HISS predicts that a near-interface V_Ga for SiO2 on polar-face Al0.25Ga0.75N (3.9 Å into the Al0.25Ga0.75N from interface 2, the N face, (000-1), of Al0.25Ga0.75N against SiO2, at a site bonded to 4 N) (remark: one site in one model; not converged with the cell's size; an unsure charge correction; the same calculation in HSE06 missed its lab check) has an effective correlation energy U (charge -1) of 0.20 eV and an effective correlation energy U (charge -2) of 0.67 eV.

HSE predicts that a defect pair of Li replacing Zn and an interstitial Li atom in zincite (zinc(II) oxide) (in its lowest form at each charge) (remark: not checked against measurements) has a relaxation volume (charge 0) of 2.2 Å³, a slope of the formation energy with tensile biaxial strain in the (001) plane (charge 0) of -16 meV/%, a slope of the formation energy with tensile strain under uniaxial stress along [100] (charge 0, minimum over orientations) of -11 meV/% and a slope of the formation energy with tensile strain under uniaxial stress along [100] (charge 0, maximum over orientations) of 8 meV/%.

HSE gives Cr replacing Ti in tetragonal strontium titanium oxide (charge +1, spin 1/2, about C1 symmetry, nucleus: O with 1 Ti at 1.83 Å, 1 Cr at 2.11 Å and 4 Sr at 2.70 to 2.77 Å, 2.11 Å from the atom with the most spin) (remark: some of the distortion may be the host's own) a principal ¹⁷O hyperfine value (smallest in size) of 0.23 MHz, a principal ¹⁷O hyperfine value (middle in size) of 0.80 MHz, a principal ¹⁷O hyperfine value (largest in size) of -4.50 MHz and a core-polarization part of the isotropic ¹⁷O hyperfine coupling of 0.42 MHz.

HSE06 (relaxed in HSE06) predicts that interstitial H in amorphous In-Hf-Zn oxide (In:Hf:Zn = 3:1:2) (mean over sites) (remark: a learned potential made the glass; not checked against measurements; in r2SCAN it would probably ionise first at some sites) has a lowest single-hop barrier (charge -1, H moves among the metals) of 0.95 eV and a lowest single-hop barrier (charge -1, from H on metal to a hydroxyl) of 1.08 eV.

r²SCAN gives an N vacancy decorated with 2 H atoms in the interfacial region of Si3N4 on the polar faces of GaN (1.5 Å into the amorphous Si3N4 from interface 1, the Ga face, (0001), of GaN against Si3N4) (remark: one site in one model; the same calculation in HSE06 missed its lab check) a transition level above valence band of GaN (+1/-1) of 2.17 eV.

harmonic transition-state theory on optB88-vdW//rev-vdW-DF2 gives the reaction CCO* → CO* + C* on Mo(321) precovered with 18.9 O per nm² (1.11 nm² cell) (remark: the same calculation in rev-vdW-DF2 missed its lab check on clean surfaces' barriers; the surface itself rearranges; the layer rearranges into a higher form than its reference, and a lower one may exist; an adsorbed state may be short-lived; the layer has a lower arrangement that the search missed; counts from the reactant's rearranged layer; may include a further rebuilding of the surface) a log10 of the backward rate constant in s⁻¹ (300 °C, per site at unit coverages) of -21.8.

r²SCAN predicts that a defect pair of Si replacing In and Zn replacing In in c-indium sesquioxide (charge 0, on the In site with 6 O at 2.13 to 2.23 Å) has a Bader charge of In (one atom 4.6 Å from the defect's centre) of 1.94 e and a Bader charge of In (one atom 5.7 Å from the defect's centre) of 1.93 e.

harmonic transition-state theory on rev-vdW-DF2 gives the reaction Rh(C2H4)2(Cp)* + O* → Rh(cyclo[CCHCHCHCH])(C2H4)2* + OH* on Rh(100) (remark: this method missed its lab check on barriers; an adsorbate's ring lies on the surface, and has nearly left its metal) a log10 of the forward rate constant in s⁻¹ (200 °C, per site at unit coverages) of 2.0, a log10 of the forward rate constant in s⁻¹ (300 °C, per site at unit coverages) of 3.8, a log10 of the forward rate constant in s⁻¹ (400 °C, per site at unit coverages) of 5.0 and a log10 of the backward rate constant in s⁻¹ (300 °C, per site at unit coverages) of -1.6.

r2SCAN ΔSCF gives an O atom (neighbours Ga at 1.86 Å (which has 4 O), Ga at 1.96 Å (4 O), In at 2.06 Å (6 O); 3.01 Å from the defect) at an O vacancy with one H 2.1 Å away (charge -1; as H on metal; the missing O was bonded to 2 In and 1 Ga; the metals nearest to the vacant site are Ga at 1.6 Å, In at 2.0 Å, In at 2.2 Å, In at 3.7 Å and Ga at 3.7 Å) in amorphous In-Ga mixed oxide with a molar In-to-Ga ratio of 1:1 (remark: not checked against measurements; a learned potential made the glass; it may ionize in a larger cell; metals trap two of the electrons, and in HSE06 such forms are almost never as stable as charge +1; without the cell's charged background, about 0.2 eV higher per unit of positive charge) a core-level O 1s binding-energy shift (relative to its element's mean in the defect-free film) of -0.50 eV.

binary-encounter-Bethe (BEB) theory on G0W0 levels//ωB97X-D3(BJ) gives gaseous Hf(NMe2)3(NSi2H6) (name: tris(dimethylamido)(disilylamido)hafnium) (remark: not checked against measurements) a total electron-impact ionization cross section at 70 eV of 42.0 Å², a total electron-impact ionization cross section at 100 eV of 40.4 Å², a total electron-impact ionization cross section at 200 eV of 31.5 Å², a total electron-impact ionization cross section at 500 eV of 18.3 Å² and a total electron-impact ionization cross section at 1000 eV of 11.0 Å².

HSE predicts that N on O's site next to Y on Hf's site in monoclinic HfO2 [P21/c] (charge -1, spin 1/2, on the O site with 4 Hf at a mean 2.20 Å, about C1 symmetry, nucleus: O with 3 Hf at 2.13 to 2.19 Å and 1 Y at 2.24 Å, 2.73 Å from the atom with the most spin) (remark: this charge is never the stable one) has a principal ¹⁷O hyperfine value (smallest in size) of -2.77 MHz, a principal ¹⁷O hyperfine value (middle in size) of -3.00 MHz, a principal ¹⁷O hyperfine value (largest in size) of -14.5 MHz and a core-polarization part of the isotropic ¹⁷O hyperfine coupling of 2.89 MHz.

HSE06 on r2SCAN geometries gives Ge on Al's site at the threading screw (c-type) dislocation in AlN [P63mc] (Burgers vector [0001], line along [0001], lowest core structure found, one defect per 10.0 Å of line) (remark: the same calculation in r2SCAN missed its lab check in Si) a binding energy to the dislocation (positive if they attract, charge +1) of 0.38 eV and a binding energy to the dislocation (positive if they attract, charge -1) of 4.14 eV.

ωB97X-D3(BJ) predicts that the activated complex through which GaH2F and SiH4 exchange ligands in the gas phase to form GaH3 and SiH3F (singlet path) has a Ga-F distance (breaking bond) of 1.97 Å, a Ga-F Mayer bond order (breaking bond) of 0.43, a Si-H distance (breaking bond) of 1.72 Å, a Si-H Mayer bond order (breaking bond) of 0.48, a Ga-H distance (forming bond) of 1.70 Å and a Ga-H Mayer bond order (forming bond) of 0.47.

r²SCAN predicts that a suspended (001)-oriented film, 1.14 nm in thickness, of tantalum monophosphide [I4_1md] (8 atomic layers, unlike faces with the top one Ta-terminated, with 9 N atoms/nm² adsorbed in an ordered layer on the top face, 300 K, current along the more conductive in-plane <100> axis) (remark: not checked against measurements; for the clean film: magnetic here, unlike the bulk, perhaps spuriously; for the clean film: functionals differ widely on its moments) has a ratio to the clean film's ballistic conductance (along the same crystal direction) of 1.20.

HSE gives F replacing Sb in Al2SbAs [P-4m2] (an ordered alloy) (remark: a charge may not be stable) a highest stable charge of 2 e and a lowest stable charge of 0.00 e.

r2SCAN+rVV10 predicts that polar Pca2₁ HfO2 containing Sc on 12.5% of cation sites together with compensating O-site vacancies on 3.12% of O sites ((111) film at 0% biaxial strain, one quasi-random Hf28Sc4O62 cell, lowest unconstrained path found for polarization reversal in 32 formula units) (remark: not checked against measurements) has a switching barrier of 34.1 meV per formula unit.

RPBE gives O at the Σ5 (001) twist boundary in face-centred cubic Al (one solute atom per 0.80 nm²) (remark: only its sign in r2SCAN was checked against measurements) a Rice-Wang change in the work of separation per solute atom (negative if embrittling) (solute left where the cleavage finds it) of 0.11 eV.

r2SCAN-D4//ωB97X-D3(BJ) predicts that the gas-phase dissociation SbMe2Ph → SbMe2 + Ph (remark: not checked against measurements) has a bond dissociation energy at 0 K of 2.70 eV.

GGA-PBEsol gives vacancy-assisted diffusion of substitutional Cr on Ni sites in fcc nickel (path: the lowest for long-range travel) (remark: a rival form or path lies close; the same calculation in RPBE missed its lab check) a migration volume (positive if pressure raises the barrier) of 1.6 Å³, a slope of the migration barrier with tensile biaxial strain in the (111) plane (minimum over orientations) of -35 meV/%, a slope of the migration barrier with tensile biaxial strain in the (111) plane (maximum over orientations) of -31 meV/%, a slope of the migration barrier with tensile strain under uniaxial stress along [100] (minimum over orientations) of -87 meV/% and a slope of the migration barrier with tensile strain under uniaxial stress along [100] (maximum over orientations) of 35 meV/%.

r²SCAN predicts that a Ga atom (bonded to 4 O; 3.39 Å from the defect) at an O vacancy holding one H (charge +1; as H on metal; the missing O was bonded to 2 Ga and 1 Zn; nearest metals Ga at 1.7 Å, Zn at 2.1 Å, Ga at 2.8 Å, Zn at 2.9 Å and In at 3.4 Å) in amorphous In-Ga-Zn oxide (In:Ga:Zn = 2:1:2) (remark: not checked against measurements; a learned potential made the glass; includes a lasting rearrangement of the glass; without the cell's charged background, about 0.2 eV higher per unit of positive charge; with the core hole its sign may differ) has an initial-state Ga 1s binding-energy shift (relative to its element's mean in the defect-free film) of -0.23 eV and an initial-state Ga 1s binding-energy shift (relative to the same atom without the defect) of 0.06 eV.

r²SCAN gives Mg replacing Ti in TiAlN2 (titanium aluminum nitride) [I4_1/amd] (an ordered alloy) (remark: not checked against measurements) a solution energy (against bulk Mg and bulk Ti) of 0.85 eV.

LAK on r2SCAN geometries predicts that an O atom (of a hydroxyl; neighbours Zn at 1.97 Å (which has 4 O), Zn at 2.06 Å (3 O), Zn at 2.36 Å (5 O); H at 0.984 Å; 0.98 Å from the defect) at interstitial H (charge -1; as a hydroxyl; nearest metals Zn at 2.5 Å, Zn at 2.6 Å, Zn at 2.7 Å, Zn at 2.8 Å and Zn at 2.9 Å) in amorphous Ga-Zn mixed oxide with a molar Ga-to-Zn ratio of 1:5 (remark: such values missed their lab check; a learned potential made the glass; metals trap two of the electrons, and in HSE06 such forms are almost never as stable as charge +1; includes a lasting rearrangement of the glass) has a quadrupole coupling C_Q of ¹⁷O of -5.81 MHz and a field-gradient asymmetry η of 0.48.

r2SCAN-D4/SMD//B3LYP-D4 gives the cleavage of the Si–O bond by aqueous F⁻ in the Si(OH)2F-OSiH3 cluster model of SiO2 (4 further explicit waters, etchant at 1 mol/L, associative path) (remark: this method missed its lab check) a Gibbs energy barrier at 25 °C (largest rise from the reactants or any minimum reached first) of 54.6 kJ/mol and a log10 of the Eyring rate per bond in s⁻¹ (25 °C, 1 mol/L of etchant) of 3.2.

rev-vdW-DF2 predicts that the step HCl* → Cl* + H* on the Si-terminated Mo3Si(110) surface with a Cl precoverage of 8.9 nm⁻² (1.35 nm² cell) (remark: this method missed its lab check on clean surfaces' barriers; the layer rearranges into a higher form than its reference, and a lower one may exist; the clean surface's value is doubtful) has an energy of the transition state less that on the clean surface, both relative to the gas of 1.25 eV.

HISS predicts that Hf replacing Ga in zincblende gallium(III) phosphide [F-43m] (net spin 1 μB at charge 0 and 2 μB at charge -1) (remark: this method missed its lab check) has a transition level above valence band (0/-1) of 2.42 eV and a transition level below conduction band (0/-1) of 0.12 eV.

HSE gives carbon substituting for oxygen together with added hydrogen near the amorphous HfO2/amorphous InGaZnO4 interface (6.1 Å into the amorphous InGaZnO4 from interface 1) (remark: one site in one model; includes a wider rearrangement of the stack; an unsure charge correction; the passivant doesn't stay bonded at the defect; its depth differs with its charge; not checked against measurements) a passivation reaction energy (negative if exothermic) exchanging atoms with H2 molecules (Fermi level at mid-gap of amorphous InGaZnO4) of -1.75 eV.

r2SCAN ΔSCF on r2SCAN+rVV10 geometries gives an O atom (in C3H9O4Si; bonded to C and Si; accepting an H bond from O) of the adsorbed product of the step O-SiHMe(OEt)* + O3 → O-SiMe(OEt)(OOOH)* (earlier: SiHMe(OEt)2 binds at O-H and loses OEt as EtOH) on α-cristobalite SiO2(101) slab with single (Q3) silanols at a coverage of 4.9 nm⁻² (coverage 0.61 per nm²) (remark: not checked against measurements; the product may have lower forms) a core-level O 1s binding-energy shift (relative to O bonded to C and Si in gaseous SiHMe(OEt)2) of 0.63 eV, an initial-state part of the O 1s shift (relative to O bonded to C and Si in gaseous SiHMe(OEt)2) of 1.40 eV and a final-state (screening) part of the O 1s shift (relative to O bonded to C and Si in gaseous SiHMe(OEt)2) of -0.77 eV.

r2SCAN ΔSCF on HSE06 geometries predicts that an Al atom (bonded to 5 O at 1.74 to 2.03 Å; 3.8 Å from the defect's centre; 1.4 Å into the amorphous Al2O3 from the interface) at an O vacancy with 2 N in place of 2 O beside it (charge +4; 0.9 Å into the amorphous Al2O3 from the interface) in a stack of amorphous Al2O3 layer on a bixbyite-structured In2O3(001) substrate (remark: atoms' shifts narrowly missed their lab check; one small model of the interface; includes a wider rearrangement of the stack; atoms move off their sites; the frozen core made Al's shifts 12% off in test molecules) has a core-level Al 2p binding-energy shift (relative to the same atom without the defect) of 1.34 eV.

harmonic transition-state theory on optB88-vdW//rev-vdW-DF2 gives the elementary step SiBr3I* + * → SiBr3* + I* on Mo5Si3(110) with Si termination (remark: the same calculation in rev-vdW-DF2 missed its lab check on barriers; DFT didn't follow the whole path) a log10 of the forward rate constant in s⁻¹ (200 °C) of 11.7, a log10 of the forward rate constant in s⁻¹ (300 °C) of 11.9, a log10 of the forward rate constant in s⁻¹ (400 °C) of 12.0, a log10 of the backward rate constant in s⁻¹ (300 °C, per site at unit coverages) of -4.3 and a log10 of the reaction probability per collision from the gas (300 °C) of 0.0.

r2SCAN on HSE06 geometries predicts that a defect pair of F replacing O and Zn replacing Sn in tetragonal rutile stannic oxide (charge 0, spin 1/2, about Cs symmetry, nucleus: Zn with 4 O at 1.97 to 2.08 Å, part of the defect, 2.3 Å from the atom with the most spin) (remark: the isotropic part lacks core polarization) has an isotropic ⁶⁷Zn hyperfine coupling a of -5.43 MHz and an axial ⁶⁷Zn hyperfine coupling b (A∥ = a + 2b) of 0.18 MHz.

rev-vdW-DF2 gives the dissociation of adsorbed CH3OH into CH2OH* and H* on Ru(0001) bearing 1.3 1,5-cyclooctadiene per nm² (1.59 nm² cell, cod: 1,5-cyclooctadiene) (remark: not checked against measurements) a reaction energy (each species adsorbed separately) of -0.28 eV.

r2SCAN with semicore states predicts that an O atom (bonded to 4 Ga at 1.97 to 2.06 Å) in amorphous In-Ga mixed oxide with a molar In-to-Ga ratio of 1:2 (defect-free, quenched sample 5) (remark: such values missed their lab check; a learned potential made the glass) has a quadrupole coupling C_Q of ¹⁷O of 2.21 MHz.